Simulation summary

| Compound | Space group | System | Functional | Remark | Calculated bandgap [eV] | lab value |
|---|---|---|---|---|---|---|
| ZrSnSi₂O₈ | I4̄ | (001)-plane biaxial strain: -3% | HSE | - | 5.13 | - |
| Na₂LiWO₃H₃ | R3 | - | DSH | - | 6.31 | - |
| MnPd | P4/mmm | (001)-plane biaxial strain: +2% | DFT-LDA | not the ground state | 0.00 | - |
| Zn₂SiO₄ phase II | - | - | HSE06@PBE | - | 4.69 | Zn2SiO4 (willemite, R-3): band gap 5.4 eV |
| C8H6O4S2W | P-1 | at 1 GPa | r²SCAN+rVV10 | - | 1.93 | - |
| CuV₂O₆ | P1̄ | (001)-plane biaxial strain: -0.8% | GGA-PBEsol | - | 0.52 | - |
| CsGaSe₂ | C2/c | - | DD-r²SCANH | - | 4.38 | - |
| C₈H₆Se₂ | P2₁/c | P = 1.5 GPa | HISS | - | 3.18 | - |
| Au | - | - | r²SCAN | - | 0.00 | band gap 0 eV (a metal, no gap) |
| rock-salt InAs | Fm-3m | on the lattice of InP | HSEsol | - | 0.00 | unstrained InAs (F-43m): band gap 0.35 eV (300 K) |
| NiPO4 | I41/a | at 6 GPa | r²SCAN | - | 0.00 | - |
| C₃H₅AuFN | P2₁/m | - | r²SCAN+D3(BJ) | - | 3.83 | - |
| SrPbSn2O6 | I-42m | - | HSE | - | 2.92 | - |
| Sc₄Ni₃In | R3̄m | - | r²SCAN | - | 0.00 | - |
| Ag₂ZnSiSSe₃ | P1 | - | HSE | - | 2.18 | - |
| WMoRu₅Ir | C2 | - | SOGGA11 | - | 0.00 | - |
| BaMgAg2Nb2O8 | P-3 | - | DFT-LDA | - | 2.41 | - |
| InGeTe3 | P-31m | -0.5% biaxial strain in the (0001) plane | N12-SX | - | 0.98 | - |
| L12 TiPd₃ | - | (111)-plane biaxial strain: -3% | HSE | - | 0.00 | - |
| W₃Sn | Pm3̄n | - | mTASK | - | 0.00 | - |
| Sc₆Bi₂SbS₃ | C2/m | - | GGA-PBEsol | - | 0.00 | - |
| Mg₂AlSbN₄ | Pmn2₁ | uniaxial strain ∥ [001]: +0.75% | GGA-PBEsol | - | 1.61 | - |
| infinite-layer LaNiO₂ | - | P = 15 GPa | vdW-DF-cx | - | 0.00 | - |
| SbCl₅ | P2₁/c | - | GW (G0W0@PBE) | - | 3.82 | - |